{"compound": "Ga₂Al₂NP₃", "space_group": "C2", "method": "hybrid DFT (HSE06)", "mean atomic volume [Å³ per atom]": 17.5}